Sr + I system (two neutral atoms in free space), head-on impact, CM-frame energies, lowest electronic state obtained by scalar-relativistic CCSD(T) (remark: not checked against measurements) -> classical turning point at 1000 eV 0.703 Å, classical turning point at 3000 eV 0.4946 Å